Simulation summary

Rb6K6WO6 (#148) by r²SCAN -> bulk modulus B 4 GPa